- Sr-site-substituted SrZrO₃ in the perovskite structure (4 Ca per 8 f.u.), 1 SQS cell, unstressed, sp. gr. Pm, apc ≤ bpc ≤ cpc: PBEsol on r2SCAN+rVV10 geometries (remark: not checked against measurements) avg. Zr Born effective charge (BEC, aa component) 5.84 e, mean zirconium dynamical effective charge along the b axis 5.84 e, Born effective charge along c averaged over all Zr ions 5.93 e, avg. O Born effective charge (BEC, aa component) -2.75 e, mean oxygen dynamical effective charge along the b axis -2.77 e, Born effective charge along c averaged over all O ions -2.81 e